First-principles data

Within LDA, the (100) surface plane of Li2RbF3 in Immm (9.6 Å thick film) is found to have an IP of 7.12 eV.

Within PBEsol, Na2PbGeCl6 in R3 is found to have a hole conductivity effective mass (directional harmonic mean) of 0.663 m₀, a Voigt–Reuss–Hill shear modulus of 6.27 GPa, an E$_{VRH}$ of 16.98 GPa, an elastic constant C$_{11}$ of 25.67 GPa, an elastic constant C$_{12}$ of 16.25 GPa and an elastic constant C$_{13}$ of 15.82 GPa.

the (010) Sn$_2$Si$_5$C surface in Cm, monoclinic (3.9 Å film) was studied in PBEsol, where its EA equals 4.27 eV.

Within HSE06, FeTeS in P2/m, monoclinic is found to have a calculated energy band gap of 0.00 eV.

$\mathrm{Hg_{Cu}}$ in anti-ReO3 tricopper nitride (1 in 24) was studied in r2SCAN, where its lattice constant a equals 3.801 Å, its average distance from the impurity site to the 2 nearest atoms equals 2.663 Å and its change in cell volume per atom equals 0.933 %.

Within MACE-MPA-0 (machine-learned potential), silver tin selenide (Ag$_4$SnSe$_5$) in I4/m, tetragonal is found to have a Voigt–Reuss–Hill shear modulus of 18.59 GPa, an E$_{VRH}$ of 49.91 GPa, an elastic constant C$_{11}$ of 75.27 GPa, an elastic constant C$_{12}$ of 35.56 GPa, an elastic constant C$_{13}$ of 37.99 GPa and an elastic constant C$_{33}$ of 108.5 GPa.

Within PBEsol, $\mathrm{Os_{Ru}}$ (site 1 of 3) in intermetallic Sc$_6$Ru$_5$Fe in C2/m, monoclinic (1 in 10) is found to have a density of states within about 0.4 eV of the Fermi energy of 0.945 states/eV per atom, a spin polarization near the Fermi level of -30.50 %, a total magnetization of the cell of 4.108 μ_B and a maximum local spin moment of 1.948 μ_B.

$\mathrm{Rh_{S}}$ (site 1 of 3) in Cu$_2$C$_3$S$_3$ in P$\bar{1}$, triclinic (1 in 12) was studied in PBEsol, where its density of states within about 0.4 eV of the Fermi energy equals 0.298 states/eV per atom.

Within DSH, $\mathrm{N_{O}}$ in copper cadmium oxide (Cu$_2$CdO$_4$) in I4$_1$/a, tetragonal (1 in 16) is found to have a total magnetization of the cell of 1 μ_B.

manganese chromium silicide (Mn$_3$Cr$_8$Si$_5$) in Pm$\bar{3}$m, cubic was studied in PBEsol (remark: doubtful), where its density equals 6.531 g/cc, its ⟨d$_{NN}$⟩ equals 2.453 Å, its lattice constant a equals 5.681 Å and its average distance from Cr to its 14 nearest neighbors equals 2.623 Å.

$\mathrm{Pd_{Pt}}$ (next to 5 Al and 7 Pt) in intermetallic Pt$_5$Al$_3$ in Pbam, orthorhombic (1 in 20) was studied in r²SCAN+rVV10, where its ΔE$_{sub}$ equals 0.04 eV.

Within r²SCAN+SOC, a neutral B interstitial in TaW7 in R-3m (32-atom cell) is found to have a density of states within about 0.4 eV of the Fermi energy of 0.360 states/eV per atom.

Within vdW-DF-C09, the (110) intermetallic Fe$_2$Pt$_3$Ni surface in P4/mmm, tetragonal (7.6 Å film) is found to have a calculated energy band gap of 0.00 eV.

Within optB86b-vdW, a slab cut parallel to the (001) plane of sodium titanium oxide (Na$_2$TiO$_3$) (about 8 Å thick) is found to have a calculated energy band gap of 3.24 eV.

Within GFN1-xTB (tight binding), a neutral Se interstitial in Mo5S3Se7 in Cm (45-atom cell) is found to have a calculated widest gap in the density of states around E$_F$ of 0.745 eV and a calculated energy gap between occupied and unoccupied states of 0.745 eV.

Within PET-OMat-S (machine-learned potential), Al8IrAgCo6 in No. 221 is found to have an incompressibility of 163 GPa.